Simulation summary

r²SCAN on r²SCAN+rVV10 geometries run on AlN(0001) surface with three F atoms per four surface Al atoms, surface Al atom (bonded to F and 2 N, and to F of the adsorbate; 1.8 Å below the adsorbate-free surface's top heavy atom) beside reacted CF2 (split into C (on Al and N) and 2 × F (on Al)), coverage 1.00 per nm² (remark: the slab has an unscreened polarization field; other products may be lower) finished: Bader atomic charge q(Al) in the electronic ground state = 2.45 e, Bader charge on Al in the core-hole state, including the charge of the hole = 2.85 e
r²SCAN on r²SCAN+rVV10 geometries run on F/a-Al₂O₃ at 7.2 F atoms nm⁻², surface Al atom (bonded to F and 4 O, and to O of the adsorbate; 1.8 Å below the adsorbate-free surface's top heavy atom) beside intact adsorbed W(CO)6, coverage 0.90 per nm² (remark: one small patch, and a learned potential made the glass; the surface is metastable, as it has a lower form) finished: Bader atomic charge q(Al) in the electronic ground state = 2.53 e, Bader charge on Al in the core-hole state, including the charge of the hole = 3.00 e